With HSE06 (relaxed in HSE06) + transition-state theory with r²SCAN prefactors, we obtain for oxygen vacancy (V_O) in amorphous indium gallium zinc oxide with In:Ga:Zn = 1:1:2 (averaged over sites) (remark: a learned potential made the glass; not checked against measurements; leaves out hops that are too fast for the theory, which lowers the mean) a log10(rate/s⁻¹) at T = 400 °C, vacancy migration by the lowest-barrier single hop, charge +2 of 8.0.
Calculations on interstitial N2 in amorphous In-Zn-O (In:Zn = 2:1) (averaged over void-adjacent sites) with DD-PBE0 + transition-state theory with r²SCAN prefactors (remark: a learned potential made the glass; not checked against measurements; a lower hop is often missed; one hop doesn't show how mobile it is) yield a log10 rate of the lowest-barrier N2 diffusion hop, in s⁻¹, charge state 0, T = 100 °C of -5.2, a log10 rate of the lowest-barrier N2 diffusion hop, in s⁻¹, charge state 0, T = 250 °C of -0.2 and a log10 rate of the lowest-barrier N2 diffusion hop, in s⁻¹, charge state 0, T = 400 °C of 2.6.
With HSE06 + transition-state theory with r²SCAN prefactors, we obtain for Cl on O's site in amorphous In-Ga-Zn oxide (In:Ga:Zn = 1:1:4) (mean over sites) (remark: a learned potential made the glass; not checked against measurements; a lower hop is often missed; one hop doesn't show how mobile it is) a log10 Γ for the lowest-barrier hop of Cl to another site, Γ in s⁻¹, q = +1, 100 °C of -5.2, a log10 Γ for the lowest-barrier hop of Cl to another site, Γ in s⁻¹, q = +1, 250 °C of 0.0 and a log10 Γ for the lowest-barrier hop of Cl to another site, Γ in s⁻¹, q = +1, 400 °C of 2.8.
With DD-PBE0 + transition-state theory with r²SCAN prefactors, we obtain for H_O in a-SnZnO (Sn:Zn = 1:1) (averaged over sites) (remark: a learned potential made the glass; not checked against measurements; only 4 of 12 sites gave a value) a log10 rate constant (s⁻¹) at 100 °C for M–H → M′–H transfer over the lowest barrier, q = +1 of -2.3, a log10 rate constant (s⁻¹) at 250 °C for M–H → M′–H transfer over the lowest barrier, q = +1 of 2.1 and a log10 rate constant (s⁻¹) at 400 °C for M–H → M′–H transfer over the lowest barrier, q = +1 of 4.5.
Calculations on interstitial O in amorphous In-Ga-Zn-O with an In:Ga:Zn atomic ratio of 2:1:2 (averaged over sites) with HISS + transition-state theory with r²SCAN prefactors (remark: a learned potential made the glass; not checked against measurements; it may sooner change its charge at some sites; a lower hop is often missed) yield a log10 Γ for the lowest-barrier hop of the extra oxide ion, Γ in s⁻¹, q = -2, 100 °C of 4.6, a log10 Γ for the lowest-barrier hop of the extra oxide ion, Γ in s⁻¹, q = -2, 250 °C of 6.9 and a log10 Γ for the lowest-barrier hop of the extra oxide ion, Γ in s⁻¹, q = -2, 400 °C of 8.2.
With DD-PBE0 + transition-state theory with r²SCAN prefactors, we obtain for interstitial H in amorphous In-Hf oxide (In:Hf = 5:1) (mean over sites) (remark: a learned potential made the glass; not checked against measurements; in r2SCAN it would probably ionise first at some sites) a log10 rate constant (s⁻¹) at 100 °C for M–H → M′–H transfer over the lowest barrier, q = -1 of 1.5, a log10 rate constant (s⁻¹) at 250 °C for M–H → M′–H transfer over the lowest barrier, q = -1 of 4.9 and a log10 rate constant (s⁻¹) at 400 °C for M–H → M′–H transfer over the lowest barrier, q = -1 of 6.8.
Calculations on H interstitial in low-density amorphous InGaZnO4 (4.75 g/cm³) (averaged over sites) with r²SCAN + transition-state theory (remark: a learned potential made the glass; not checked against measurements; leaves out hops that are too fast for the theory, which lowers the mean) yield a log₁₀ Γ (Γ in s⁻¹), minimum-barrier O-to-O proton hop, charge +1, T = 250 °C of 6.4 and a log₁₀ Γ (Γ in s⁻¹), minimum-barrier O-to-O proton hop, charge +1, T = 400 °C of 7.9.
Calculations on O-site vacancy in 5:1 Ga:Zn amorphous oxide (cation atomic ratio) (averaged over sites) with HSE06 + transition-state theory with r²SCAN prefactors (remark: a learned potential made the glass; not checked against measurements; leaves out hops that are too fast for the theory, which lowers the mean) yield a log10(rate/s⁻¹) at T = 100 °C, vacancy migration by the lowest-barrier single hop, charge +2 of 3.5.
With DD-PBE0 + transition-state theory with r²SCAN prefactors, we obtain for two H sitting in one O vacancy of amorphous In-Ga-Zn oxide having In:Ga:Zn = 10:1:1 (averaged over sites) (remark: a learned potential made the glass; not checked against measurements; in r2SCAN it would probably ionise first at some sites; a larger cell would probably lower r2SCAN's barrier at most sites) a log10 of the lowest-barrier hop rate per second, two H on metals → one H on metal + hydroxyl, charge 0, 100 °C of -5.0 and a log10 of the lowest-barrier hop rate per second, two H on metals → one H on metal + hydroxyl, charge 0, 250 °C of 0.2.
Calculations on interstitial H in amorphous In-Sn oxide (In:Sn = 1:1) (mean over sites) with HSE06 + transition-state theory with r²SCAN prefactors (remark: a learned potential made the glass; not checked against measurements) yield a log₁₀ Γ (Γ in s⁻¹), minimum-barrier O-to-O proton hop, charge +1, T = 100 °C of 3.6, a log₁₀ Γ (Γ in s⁻¹), minimum-barrier O-to-O proton hop, charge +1, T = 250 °C of 6.3 and a log₁₀ Γ (Γ in s⁻¹), minimum-barrier O-to-O proton hop, charge +1, T = 400 °C of 7.9.